First-principles data

Within PBEsol ΔSCF on r2SCAN+rVV10 geometries, a surface O atom (bonded to H and 2 Hf; 0.1 Å above the adsorbate-free surface's top heavy atom) beside reacted HBr (split into Br (on Hf) and H (on O)) on clean monoclinic HfO2(-111) surface (coverage 0.76 per nm²) (remark: its lab check passed, but had no case like this; other products may be lower) is found to have a BE(O 1s) relative to E_vac of the surface prior to adsorption (single-line experimental calibration) of 537.00 eV and an O 1s core-level shift with respect to the substrate line of 1.35 eV.

A surface O atom (bonded to H and 2 Al, and to Ga of the adsorbate; donating 2 H bonds to O; 0.1 Å above the adsorbate-free surface's top heavy atom) beside the adsorbed product of the step O-H* + GaMe3 → O-GaMe2* + CH4 on hydroxylated (0001) surface of α-Al2O3 with a bridging OH density of 15.3 nm⁻² (coverage 0.73 per nm²) was studied in r2SCAN ΔSCF on r2SCAN+rVV10 geometries (remark: its lab check passed, but had no case like this; the product may have lower forms), where its BE(O 1s) relative to E_vac of the surface prior to adsorption (single-line experimental calibration) equals 536.00 eV, its O 1s core-level shift with respect to the substrate line equals 1.76 eV, its ΔBE_initial(O 1s) vs. substrate peak equals 1.40 eV and its core-hole screening contribution to the O 1s BE shift relative to the substrate signal equals 0.36 eV.

An O atom (in C6H15O3Si; bonded to C and Si; accepting an H bond from O) of reacted Si(OEt)4 (split into C6H15O3Si (on O) and C2H5O (on Si)) on dehydrated amorphous SiO2 with strained, exposed Si sites and 1.4 free OH/nm² (coverage 0.69 per nm²) was studied in PBEsol ΔSCF on r2SCAN+rVV10 geometries (remark: its lab check passed, but had no case like this; one small patch, and a learned potential made the glass; the surface is metastable, as it has a lower form; other products may be lower), where its BE(O 1s) relative to E_vac of the surface prior to adsorption (single-line experimental calibration) equals 538.25 eV and its O 1s core-level shift with respect to the substrate line equals 0.07 eV.